| Crystal | System | Method | Hydrogen–boron bond distance in the defect center [Å] | Total spin moment m_spin [μB] |
|---|---|---|---|---|
| h-boron nitride | complex formed by a N-site vacancy and an interstitial H atom, at the measured lattice, charge -1, C1 but nearly Cs symmetry | r2SCAN | 1.168 | 1 |